First-principles data

LDA (VWN) gives FeSb2 (I4/mcm) a magnetic moment of 0.72 μB per atom.
rVV10 predicts that Co3Cu2NiPt6 (C2/m) has a magnetic moment of 0.62 μB per atom.
DFT-PBEsol predicts that ordered MnIn0.5Al0.5 (P4/mmm) has a magnetic moment of 1.20 μB per atom.
r2SCAN+rVV10 predicts that ordered MnS0.75Se0.25 (Cm) (remark: not the ground state) has a magnetic moment of 2.50 μB per atom.